{"compound": "tetragonal Pt2NiSn", "space_group": "P4/mmm, tetragonal", "method": "MS1", "remark": "doubtful: it includes the strain energy of another functional's geometry", "energy of formation [eV/atom]": -0.38}
{"compound": "tetragonal MnFe11Pt4Pd2Ni2", "space_group": "I4mm, tetragonal", "method": "DFT (PBEsol)", "lattice constant a [Å]": 3.777, "lattice constant c [Å]": 34.77, "density [g/cm³]": 11.92, "mean distance to the nearest neighbour [Å]": 2.522}
{"compound": "tetragonal YRh2Al2", "space_group": "I4/mmm, tetragonal", "method": "HSE06 hybrid DFT", "remark": "without LO-TO splitting", "top optical phonon [cm-1]": 350}
{"compound": "triclinic C24H18N6", "space_group": "P-1, triclinic", "system": "at 1 GPa", "method": "r2SCAN+D3(BJ)", "calculated smallest direct gap [eV]": 0.238}